Calculations on the O primary knock-on atom (PKA) in HfO$_2$ (hafnium(IV) oxide) (monoclinic baddeleyite, a < b < c, β = 99°, PKA site CN = 3 (Hf), N = 192 atoms, T = 0 K, recoil angle ≈ 3° to [001] and 69° to a bonded neighbor's direction, O atom 2.6 Å ahead at impact parameter 1.0 Å, E$_{PKA}$ = 24.8 eV, one MD run) with PBEsol on r²SCAN geometries (remark: not checked against measurements; may be off, as a trajectory didn't conserve energy well) yield a trajectory maximum of E$_{pot}$ − E$_{pot}$(perfect crystal) of 18.42 eV.
Calculations on the gas-phase ligand-exchange reaction WOF$_4$ + BCl$_3$ → WOClF$_3$ + BCl$_2$F with PW6B95-D3(BJ)//ωB97X-D3(BJ) (remark: not checked against measurements) yield an enthalpy of reaction at 298 K of -38.8 kJ/mol.
With r²SCAN + one-dimensional multiphonon theory with HSE06 coupling, we obtain for a nitrogen–tin defect pair (N$_{Si}$–Sn$_{Si}$) in Si (elemental silicon) (total spin moment of 1 μB in the 0 charge state and 0 μB in the -1 charge state) (remark: such values missed their lab check badly, and real capture can be far faster) a direct nonradiative multiphonon electron capture cross section at room temperature, initial charge state 0 of 1.4e-14 cm².
With rev-vdW-DF2, we obtain for the surface reaction Ru(cyclo[CH$_2$CHCHCHCHCH])(ads) → Ru(ads) + cyclo[CH$_2$CHCHCHCHCH](ads) on RuAl(110) (Al/Ru termination) (remark: this method missed its lab check; an adsorbate's ring lies on the surface, and has nearly left its metal; DFT didn't follow the whole path; further bonds break past the saddle) a forward barrier E$_a$,fwd, referenced to the adsorbed reactant of 1.27 eV.
With r²SCAN ΔSCF, we obtain for a Zn atom (neighbours O at 1.95, 1.97, 2.00 and 2.04 Å; nearest metal Ga at 3.04 Å; 2.01 Å from the defect) at an O vacancy (charge +2; the missing O was bonded to 2 Ga and 1 Zn; nearest metals Ga at 1.6 Å, Ga at 2.0 Å, Zn at 2.0 Å, Zn at 3.0 Å and Zn at 3.4 Å) in amorphous Ga-Zn oxide (Ga:Zn = 1:1) (remark: not checked against measurements; a learned potential made the glass; includes a lasting rearrangement of the glass; without the cell's charged background, about 0.2 eV higher per unit of positive charge) a XPS chemical shift ΔE$_b$ of the Zn 2p level relative to its mean in the defect-free film of -0.03 eV.
Calculations on SiHN(CH$_3$)$_2$* → SiN(CH$_3$)$_2$* + H* on the Mo/Si-terminated (110) surface of tetragonal MoSi$_2$ with rev-vdW-DF2 (remark: this method missed its lab check) yield a forward barrier E$_a$,fwd, referenced to the adsorbed reactant of 0.12 eV.
Calculations on the gas-phase ligand-exchange reaction TaH$_2$F$_3$ + BH$_3$ → TaH$_3$F$_2$ + BH$_2$F with collision-limit rate theory on CCSD(T)//ωB97X-D3(BJ) (remark: not checked against measurements; no saddle was found, and the real rate may be far lower; the pair may be trapped as a complex) yield an upper bound on log10(k$_∞$/cm³ molecule⁻¹ s⁻¹) at 100 °C of -10.9, an upper bound on log10(k$_∞$/cm³ molecule⁻¹ s⁻¹) at 200 °C of -10.4, an upper bound on log10(k$_∞$/cm³ molecule⁻¹ s⁻¹) at 300 °C of -10.0 and an upper bound on log10(k$_∞$/cm³ molecule⁻¹ s⁻¹) at 400 °C of -9.8.
Calculations on a surface N atom (bonded to 2 Ta, and to C of the adsorbate; 0.7 Å above the adsorbate-free surface's top heavy atom) beside intact adsorbed CO2 on bare, distorted (100) surface of cubic TaN (adsorption density 0.65 nm⁻²) with r²SCAN ΔSCF on r²SCAN+rVV10 geometries (remark: its lab check passed, but had no case like this; the thin slab distorts; the surface is metastable, as it has a lower form; the slab is probably too thin, so it may be 0.4 eV off; a bond of the surface opens) yield a N 1s core-level binding energy relative to E$_F$ (calibrated against one experimental peak) of 397.11 eV, a N 1s binding energy shift relative to the substrate peak of -1.31 eV, an initial-state contribution to the substrate-referenced nitrogen 1s binding-energy shift of -1.53 eV and a final-state (screening) contribution to the N 1s binding energy shift from the substrate line of 0.22 eV.
With rev-vdW-DF2, we obtain for OH(ads) on I-precovered Mo(110) with an I areal density of 6.2 × 10^14 cm⁻² (lateral cell area: 1.12 nm²) (remark: this method missed its lab check on clean surfaces) a ΔE$_f$ [H$_2$O(g)/H$_2$(g) reference] of -1.02 eV and a change in adsorbate binding energy from the clean surface (positive = weakened, negative = strengthened) of 0.39 eV.
Calculations on Ti(CH3C(CH3)O) adsorbed on Si/Ti-terminated Ti5Si3(0001) with RPBE//rev-vdW-DF2 (remark: the same calculation in rev-vdW-DF2 missed its lab check) yield a formation energy referenced to solid Ti and gas-phase CH$_4$, H$_2$O and H$_2$ of 1.73 eV.
With DFT-HSE06, we obtain for bismuth on the antimony site in antimonselite (diantimony triselenide) (Wyckoff position 4c, coordinated by 6 Se at an average distance of 2.95 Å) (remark: a charge may not be stable; a further charge may be stable) a maximum stable charge state, q$_{max}$ of 2 e and a minimum stable charge q$_{min}$ of 0.00 e.
Calculations on C on B's site next to a vacancy of N in h-BN (P63/mmc) (at the measured lattice, charge -1, spin 1/2, about C1 symmetry) with DFT-HSE06 (remark: this charge is never the stable one) yield an integrated spin density summed over all B sites of 0.18 electrons, an integrated spin density summed over all C sites of 0.63 electrons and an integrated spin density summed over all N sites of 0.19 electrons.
Calculations on the band of the antisymmetric deformation of CH3 bonded to N (mixed with the antisymmetric deformation of CH3 bonded to C; 4 modes per cell) at the reacting site after the step N-H* + Mo(NtBu)2(NMe2)2 → N-Mo(NtBu)2(NMe2)* + HNMe2 on (0001) face of beta-Si$_3$N$_4$ carrying 6.0 NH$_2$ sites and 6.0 NH sites per nm² (A$_{cell}$ = 1.5 nm²) with DFT-PBEsol (remark: such values missed their lab check in r2SCAN+rVV10; the product may have lower forms) yield an intensity-weighted ⟨ν̃_harm⟩ of 1403 cm⁻¹.
With binary-encounter-Bethe (BEB) theory on G0W0 levels//ωB97X-D3(BJ), we obtain for gaseous AlOF2 (name: difluorooxoaluminium) (remark: not checked against measurements) an energy of the electron-impact ionisation cross-section maximum of 104 eV.
Calculations on the dissociation of adsorbed SiCl$_4$ into adsorbed SiCl$_3$ and adsorbed Cl on the Si-terminated (110) surface of Mo$_3$Si precovered with 4.4 Cl per nm² (lateral cell area: 1.35 nm²) with optB88-vdW//rev-vdW-DF2 (remark: the same calculation in rev-vdW-DF2 missed its lab check on clean surfaces' barriers; DFT didn't follow the whole path) yield a forward barrier E$_a$,fwd, referenced to the adsorbed reactant of 0.29 eV and a reverse activation barrier from the separately adsorbed products of 1.56 eV.
Calculations on a carbon–yttrium defect pair (C$_{O}$–Y$_{Zr}$) in monoclinic zirconium(IV) oxide (P2$_1$/c) (charge +2, spin 1/2, on the O site with 3 Zr at a mean 2.09 Å, about C1 symmetry, nucleus: Zr with 6 O at 2.04 to 2.32 Å and 1 C at 2.54 Å, 2.54 Å from the atom with the most spin) with DFT-HSE06 (remark: the sign means little, as η is near 1) yield a C$_Q$(⁹¹Zr) of 40.5 MHz and an asymmetry parameter η of 0.97.
With r²SCAN+rVV10, we obtain for a C atom (in C5H7CuO2; bonded to 3 H and C; one of 2 alike) of the adsorbed product of the step O-H* + Cu(acac)2 → O-Cu(acac)* + Hacac on (101) face of alpha-cristobalite SiO$_2$ carrying 4.9 hydroxyls per square nanometre as single silanols (adsorption density 0.61 nm⁻²) (remark: the product may have lower forms) a C–H bond length of 1.09 Å, a d_C-C of 1.50 Å and a height h above the top non-H atom of the adsorbate-free slab of 1.6 Å.
With transition-state theory on r²SCAN+rVV10 with PBEsol's prefactor, we obtain for one adsorbed B atom on an Rh(111) substrate (remark: this method missed its lab check on barriers; the slab's magnetism may be an artefact) a rate constant k$_{hop}$(25 °C) per path, easiest direction of 44000 s⁻¹, a rate constant k$_{hop}$(100 °C) per path, easiest direction of 2.1e+06 s⁻¹, a rate constant k$_{hop}$(250 °C) per path, easiest direction of 1.7e+08 s⁻¹ and a rate constant k$_{hop}$(400 °C) per path, easiest direction of 2e+09 s⁻¹.
Calculations on chd* → cyclo[CH$_2$CHCHCHCHCH]* + H* on Ru(0001) at a CO precoverage of 7.9 nm⁻² (1.02 nm² cell, chd: 1,3-cyclohexadiene) with harmonic transition-state theory on optB88-vdW//rev-vdW-DF2 (remark: the same calculation in rev-vdW-DF2 missed its lab check on clean surfaces' barriers; any barrier to entering the layer is left out; may be too fast, as any rise to the separated fragments isn't counted) yield a log10 of the reactive sticking coefficient at 300 °C, neglecting site blocking by the layer of 0.0.
Calculations on an O atom (of a hydroxyl; neighbours In at 2.19 Å (which has 6 O), In at 2.22 Å (6 O), In at 2.25 Å (6 O); H at 1.012 Å; 1.01 Å from the defect) at interstitial H (charge +1; as a hydroxyl; nearest metals In at 2.6 Å, In at 2.7 Å, In at 2.8 Å, In at 2.9 Å and In at 3.0 Å) in amorphous In-Zn-O with In:Zn = 2:1 (broadened by 1 eV, energy scale aligned to the experimental peak of ZnO) with LAK with a full core hole on r²SCAN geometries (remark: such values missed their lab check; a learned potential made the glass) yield an E$_{onset}$ (O K-edge, σ = 0.25 Mb) of 533.34 eV, an E$_{centroid}$ (O K-edge XAS, 528–548 eV) of 539.64 eV, an O K-edge XAS peak position (1st of 2 peaks) of 535.4 eV and an energy of the 2nd of 2 maxima in the oxygen K-edge X-ray absorption spectrum of 539.0 eV.
Calculations on the reaction GeH4(g) + Cl* → GeH3* + HCl(g) (exchange with a surface group; the two bonds swap partners) at a surface Sn atom next to Ge on Cl-covered Ge(001)-2×1 (2.56 nm² cell) with RPBE//r²SCAN+rVV10 (remark: not checked against measurements) yield an adsorption energy of the reactant before it reacts (negative values mean binding) of 0.33 eV, an energy of reaction between isolated reactants and isolated products of 0.10 eV, a pre-desorption reaction energy, from separated reactants to adsorbed products of 0.74 eV and an energy cost of desorbing the gaseous product from the surface of -0.63 eV.
With harmonic transition-state theory on RPBE//rev-vdW-DF2, we obtain for the reaction Ir(C2H4)2(acac)* → Ir(C2H4)2* + acac* on Ir(211) precovered with 7.7 NH per nm² (1.82 nm² cell, acac: acetylacetonate) (remark: the barrier may be far too high, as the path may not begin at the reactant's lowest pose; DFT didn't follow the whole path; may be too fast, as any rise to the separated fragments isn't counted) a log10 of the reactive sticking coefficient at 300 °C, neglecting site blocking by the layer of -32.3.
Calculations on MgZnO2 (Pmc21) with Mo on 12.5% of the Mg sites (2.6×10²¹ cm⁻³) (ordered alloy, periodic array of neutral dopants, at the undoped r2SCAN lattice, site symmetry 1, no spin-orbit coupling) with HSE06 on r²SCAN geometries (remark: not checked against measurements; the host is distorted throughout the cell; another form is close in energy, and other methods may prefer it; one dopant per cell can't show mixed charge states) yield a number of delocalized host-band carriers per dopant atom of 0.00.
Calculations on the elementary step CHNH* → CNH* + H* on D0₂₃-type ZrAl$_3$(110) with Al termination with RPBE//rev-vdW-DF2 (remark: not checked against measurements) yield a reaction energy E$_{rxn}$, non-interacting separate adsorbates of 0.89 eV.